orthorhombic MoPt (Amm2); OFR2; electronic DOS in a window of about ±0.2 eV centered on the Fermi energy: 0.699 states/eV per atom
Sb3Se2 (R-3m), -2.4% biaxial strain in the (0001) plane; LDA (remark: without LO-TO splitting); ω_max(Γ): 185 cm-1
orthorhombic Al3GaN2AsSb (Pmm2); PET-MAD-S 1.6 (machine-learned potential); maximum phonon frequency at Γ (simulation cell): 762.6 cm-1
V4WC4 (I4/m); PBEsol+DMFT; largest persistent d-electron local moment in the paramagnet: 0.068 Bohr magnetons; largest unscreened (instantaneous) d-shell local moment: 1.737 Bohr magnetons; mass enhancement factor: 1.144